Diffusion of interstitial Co in anatase (titanium dioxide) (path: the lowest for long-range travel, charge +3) was studied in DFT-HSE06 (remark: not checked against measurements), where its Em equals 1.02 eV.

Within DFT-HSE06, the N–vacancy pair moving on the O sublattice in alpha-alumina in R-3c (path: the lowest for long-range travel, charge -1) (remark: a loosely converged saddle; not checked against measurements) is found to have an Em of 5.16 eV.

Within DFT-PBEsol, the Ti vacancy on Al-terminated D022 Al3Ti(110) (bulk-terminated, minimum-surface-energy termination) (remark: the same calculation in r2SCAN missed its lab check on pure metals' adatoms; its lowest form is Al vacancy plus Al on Ti's site; a lower path may exist) is found to have an Em (∥ [-110]) of 3.61 eV, an E_f + Em, diffusion ∥ [-110], stoichiometric, 300 °C of 5.20 eV, a barrier height for diffusion in the [-110] direction (lowest metastable state on the path taken as zero) of 3.52 eV, an energy barrier to migration at right angles to [-110] of 3.61 eV, a total activation energy of diffusion (E_form + E_mig), direction perpendicular to [-110], stoichiometric crystal at 300 °C of 5.20 eV and a migration barrier across [-110] relative to the lowest metastable state on the path of 3.52 eV.

Within RPBE, diffusion of the Si vacancy along the coincidence interface of Pnma NiSi(010) with Ta-terminated WC-type TaN(0001) (5:19 coincidence cell, rotation angle 7.4°, TaN strained by 3.5% and -3%) (remark: the same calculation in r2SCAN missed its lab check; an idealized interface) is found to have an activation energy for migration along [100] of 1.20 eV, an activation energy for migration along [00-1] of 1.20 eV, an excess migration barrier over bulk for the easiest direction of 0.31 eV and a migration barrier in the easiest direction minus the bulk's, plus the segregation energy of -0.45 eV.

Within DFT-r2SCAN, an adsorbed Si atom on Si-terminated RhSi(001) (MnP structure) (bulk-terminated, minimum-surface-energy termination) (remark: this method missed its lab check on pure metals' adatoms; its lowest form is Si vacancy plus 2 × Si adatom; a lower path may exist; a lower form of the defect may exist; this ideal face wouldn't be stable in equilibrium) is found to have an energy barrier to migration at right angles to [010] of 1.11 eV and a relative saddle energy (path ⊥ [010], unreconstructed defect taken as zero) of 0.98 eV.

Within RPBE on r2SCAN geometries, diffusion of interstitial Cu in N6 Ta5 in P63/mcm (remark: not checked against measurements) is found to have a migration barrier within the (001) plane of 3.08 eV, an upper bound on the barrier to 3D long-range migration, Em of 8.26 eV and a highest saddle-point energy along the Cu diffusion path relative to bulk Cu of 6.04 eV.

Vacancy-mediated Ni diffusion in diniobium nitride in P-31m (substitutional on the Nb site, paired with V_Nb) was studied in optB86b-vdW on r2SCAN geometries (remark: not checked against measurements; activation energies built on it missed their lab check), where its migration barrier within the (001) plane equals 2.87 eV, its upper bound on the barrier to 3D long-range migration, Em equals 2.93 eV and its E_saddle,max (solute hops) − E_min (solute–vacancy pair) equals 1.43 eV.

Within PBEsol on r2SCAN geometries, diffusion of interstitial Ga in nickel monosilicide in Pnma (lattice parameters b < a < c) (remark: not checked against measurements) is found to have an Em along [010] of 1.38 eV, a migration barrier within the (100) plane of 1.80 eV, a barrier to long-range 3D migration of 1.81 eV and a highest saddle-point energy along the Ga diffusion path relative to bulk Ga of 4.02 eV.

Diffusion of interstitial In in rock-salt magnesium oxide (path: the lowest for long-range travel, charge +1) was studied in DFT-r2SCAN (remark: not checked against measurements), where its Em equals 1.21 eV.

Within DFT-r2SCAN, the self-adatom on the (111) surface of face-centered cubic copper (larger 150-site slab cell, bulk-terminated surface) (remark: this method missed its lab check) is found to have an activation energy for migration of 0.05 eV.

diffusion of the Co self-interstitial in bulk B20 CoSi was studied in RPBE (remark: the same calculation in r2SCAN missed its lab check; not relaxed in its magnetic state), where its migration energy barrier equals 1.22 eV.

Within DFT-PBEsol, diffusion of interstitial He in zinc-blende Si0.5Ge0.5 (an ordered alloy, path: the lowest for long-range travel, charge 0) (remark: not checked against measurements) is found to have an Em of 0.65 eV.

Within RPBE on r2SCAN geometries, vacancy-mediated W diffusion in dimolybdenum carbide in Pbcn (substituting for Mo, with an Mo vacancy partner, cell setting a < c < b) (remark: not checked against measurements; activation energies built on it missed their lab check) is found to have a migration barrier within the (010) plane of 2.68 eV, an upper bound on the barrier to 3D long-range migration, Em of 3.15 eV and an E_saddle,max (solute hops) − E_min (solute–vacancy pair) of 2.68 eV.

an adsorbed Pd atom on Pd-terminated Pd2Si(10-11) (Fe2P structure) (bulk-terminated, minimum-surface-energy termination) was studied in DFT-PBEsol (remark: the same calculation in r2SCAN missed its lab check on pure metals' adatoms; the crystal distorts easily, so it may depend on the cell; the path runs obliquely to this direction), where its Em (∥ [010]) equals 1.14 eV and its energy barrier to migration at right angles to [010] equals 1.14 eV.

Within DFT-PBEsol, Al migration by the interstitial mechanism in beta-Ga2O3 in C2/m (path: the lowest for long-range travel along one line, charge +3) (remark: not checked against measurements) is found to have an Em of 0.72 eV.

Diffusion of interstitial Al in 4H-silicon carbide (path: the lowest for long-range travel within one plane, charge +3) was studied in DFT-PBEsol (remark: not checked against measurements), where its Em equals 2.25 eV, its activation volume for migration (positive when the barrier increases with pressure) equals 1.4 Å^3, its strain derivative of the migration barrier for biaxial strain in the (001) plane (tensile positive) equals 72 meV/%, its min. dE_m/dε over orientations (uniaxial stress ∥ [100], tensile ε > 0) equals 0 meV/% and its (∂Em/∂ε)_max over orientations, uniaxial stress along [100], tension positive equals 61 meV/%.

V_Pd–V_Al complex in Al3 Pd2 in P-3m1 was studied in DFT-PBEsol (remark: the same calculation in r2SCAN missed its lab check on diffusion in compounds; a lower path may exist), where its basal-plane migration energy equals 1.14 eV, its activation energy for diffusion in the basal plane (formation + migration), stoichiometric crystal at 300 °C equals 3.98 eV, its migration energy along the c axis equals 1.35 eV and its Q∥c (formation plus migration), stoichiometric crystal at 300 °C equals 4.19 eV.

Vacancy-mediated Ag diffusion in titanium disilicide in Fddd (substitutional on the Si site, paired with V_Si, lattice parameters a < b < c) was studied in RPBE on r2SCAN geometries (remark: not checked against measurements; activation energies built on it missed their lab check), where its migration barrier within the (001) plane equals 1.03 eV, its upper bound on the barrier to 3D long-range migration, Em equals 1.17 eV and its E_saddle,max (solute hops) − E_min (solute–vacancy pair) equals 0.79 eV.

Mo vacancy migration in molybdenum phosphide in P-6m2 (diffusion of the material's own atoms) was studied in DFT-r2SCAN (remark: not checked against measurements; a structure wasn't relaxed in its final electronic state; a saddle isn't fully relaxed; activation energies built on it missed their lab check), where its migration barrier within the (001) plane equals 3.98 eV and its upper bound on the barrier to 3D long-range migration, Em equals 5.43 eV.

Within PBEsol on r2SCAN geometries, diffusion of interstitial Mo in tantalum disilicide in P6222 (remark: not checked against measurements) is found to have a barrier to long-range 3D migration of 1.10 eV and a highest saddle-point energy along the Mo diffusion path relative to bulk Mo of 6.20 eV.

Within RPBE, diffusion of the interstitial C along the Σ3 (111)[1-10] symmetric tilt grain boundary in CsCl-type RhAl (remark: not checked against measurements) is found to have an activation energy for migration along [1-10] of 0.78 eV, an activation energy for migration along [11-2] of 0.78 eV, an excess migration barrier over bulk for the easiest direction of 0.31 eV and a migration barrier in the easiest direction minus the bulk's, plus the segregation energy of -1.58 eV.

diffusion of the Si self-interstitial along the coincidence interface of tetragonal WSi2(110) with N-terminated TiN(111) (4:9 coincidence cell, rotation angle 0.2°, TiN strained by 1.2% and 0.4%) was studied in DFT-r2SCAN (remark: this method missed its lab check; an idealized interface), where its activation energy for migration along [-111] equals 1.24 eV, its migration energy in the plane, orthogonal to [-111] equals 1.24 eV, its excess migration barrier over bulk for the easiest direction equals 0.80 eV and its migration barrier in the easiest direction minus the bulk's, plus the segregation energy equals -5.74 eV.

Diffusion of interstitial Ar in baddeleyite-type hafnium oxide (path: the lowest for long-range travel within one plane, charge 0) was studied in DFT-r2SCAN (remark: not checked against measurements), where its Em equals 2.53 eV, its activation volume for migration (positive when the barrier increases with pressure) equals 9.7 Å^3, its strain derivative of the migration barrier for biaxial strain in the (001) plane (tensile positive) equals -240 meV/% and its strain sensitivity of the diffusion (migration) barrier, ∂Em/∂ε, uniaxial stress along [100], tension positive equals -83 meV/%.

Within DFT-PBEsol, Mg migration by the vacancy mechanism in bixbyite In2O3 in Ia-3 (path: the lowest for long-range travel, on In's site, paired with a vacancy of In, charge -4) (remark: the pair may not be bound; not checked against measurements) is found to have an Em of 1.86 eV.